Simulation summary

| Crystal | Symmetry | Case | Theory | Remark | Ballistic conductance per unit width [G₀/nm] | Ballistic electrical conductance divided by cross-section area [×10¹⁵ S/m²] | Ballistic conductance per unit area relative to bulk | σ/σ_bulk in the constant relaxation time approximation with τ = τ_bulk | Ballistic conductance normalised by that of the bare film for the same transport direction |
|---|---|---|---|---|---|---|---|---|---|
| Ir | Fm3̄m | free-standing (111) nanofilm (thickness 3.11 nm), thickness: 14 atomic layers, top-side adsorbate: ordered H at 7.8 atoms/nm², temperature: 300 K, transport direction: [101̄] | RPBE on rescaled r2SCAN geometries | not checked against measurements | 59.9 | 1.48 | 0.741 | 0.555 | 0.858 |